According to DFT (r2SCAN), SnGeSb2Te2Se3 [Cm] has a ΔE_mix vs. Cm SnGeSb2Te5 and Cm SnGeSb2Se5 of 3.802 meV per atom.